{"formula": "complexation reaction [RuF₂(OH)₂(H₂O)₂] + HF ⇌ [RuF₃(OH)(H₂O)₂] + H₂O in aqueous medium", "xc": "PBE0-D3(BJ)/SMD//B3LYP-D4 with no outer waters", "remark": "not checked against measurements, and ωB97M-V/SMD's mean absolute error on binding constants is 8.1 log units", "log10 of the equilibrium constant at 25 °C": 2.9}